Calculated properties

| formula | symmetry | method | remark | result |
|---|---|---|---|---|
| orthorhombic Ca₃MgOS₃ | #38 | mTASK | - | direction-averaged hole mass mh (harmonic mean) 0.803 m₀ |
| CsICl6 | R-3m | DFT-LDA | - | direction-averaged hole mass mh (harmonic mean) 0.587 m₀ |
| monoclinic BiIn₄La₃O₁₂ | #6 | revTPSS | doubtful | direction-averaged hole mass mh (harmonic mean) 2.414 m₀ |
| trigonal Ca₂MgS₃ | #164 | MS0 | - | direction-averaged hole mass mh (harmonic mean) 0.586 m₀ |
| triclinic Mo₃Os₂Te₈W | #1 | DFT (PBEsol) | doubtful: the gap is so narrow that the bands may be inverted | direction-averaged hole mass mh (harmonic mean) 0.567 m₀ |
| monoclinic GaMgN₄PZn | #7 | DFT (PBEsol) | - | direction-averaged hole mass mh (harmonic mean) 1.269 m₀; G_VRH 93.48 GPa; Hill Young's modulus EH 238.7 GPa; maximum phonon frequency at Γ (simulation cell) 909.8 1/cm; E_mix (ref. Mg₂GaPN₄ and Zn₂GaPN₄, both Pmn21) -5.774 meV/atom; Voigt-Reuss-Hill Poisson ratio ν_VRH 0.277 |
| KLaSSe | R3m | GAM | - | direction-averaged hole mass mh (harmonic mean) 0.968 m₀ |
| monoclinic CrF₈Sc₂ | #12 | N12 | doubtful | direction-averaged hole mass mh (harmonic mean) 4.306 m₀ |